Simulation summary

When Al$_3$PAs$_2$ (Imm2) is calculated with PET-OMat-S (machine-learned potential), the lowest optical phonon at the zone centre (negative if imaginary) is 94.08 cm⁻¹.

When WTaC$_2$ (Pmm2) is calculated with r2SCAN, the energy of formation is -0.23 eV per atom.

We ran PBE on Al$_2$GaCu$_2$ (P3m1) and found that its energy of formation is -0.12 eV per atom.

We ran PBEsol on V3Ge (Pm-3n) (on the lattice of Cr3Ge) and found that its density of states within about 0.2 eV of the Fermi level is 1.426 states/eV per atom and its largest spin moment on one atom is 0.000 μB.

We ran PBEsol on Nb$_2$Hf$_3$CN$_4$ (R$\bar{3}$m) and found that its energy of formation is -1.50 eV per atom.

We ran PBEsol on ordered Ga$_{0.5}$Al$_{1.5}$O$_3$ (R$\bar{3}$) (remark: without LO-TO splitting) and found that its top optical phonon is 705 cm⁻¹.

When NiSi (Pmmn) (+2.4% uniaxial strain along [010]) is calculated with r2SCAN, the density of states within about 0.2 eV of the Fermi level is 0.249 states/eV per atom, the mean Fermi velocity is 5.900 10⁵ m/s, the energy relative to the unstrained cell is 0.553 meV/atom and the uniaxial stress, positive in tension is 1.192 GPa.

When ordered Na$_{0.4}$Li$_{0.6}$F (I4/mmm) is calculated with PET-MAD-S 1.6 (machine-learned potential), the elastic constant C44 is 21.07 GPa.